{"compound": "VN (vanadium nitride)", "space_group": "Fm-3m, #225", "method": "DFT-PBE", "density of states within about 0.2 eV of the Fermi level [states/eV per atom]": 0.801, "mean Fermi velocity [10⁵ m/s]": 4.584}
{"compound": "Ru", "space_group": "Fm-3m", "method": "DFT-PBEsol", "density of states within about 0.2 eV of the Fermi level [states/eV per atom]": 1.012}
{"compound": "Ba2Hf2Se3Te3", "space_group": "P-6m2, #187", "system": "P = 2 GPa", "method": "LAK", "density of states within about 0.2 eV of the Fermi level [states/eV per atom]": 0.130}
{"compound": "TaMoSSe3", "space_group": "P3m1, #156", "system": "+2% biaxial strain in (0001), no Poisson relaxation", "method": "PBE+D3(BJ)", "density of states within about 0.2 eV of the Fermi level [states/eV per atom]": 0.449, "energy relative to the unstrained cell [meV/atom]": 10.38, "mean in-plane stress, positive in tension [GPa]": 4.255}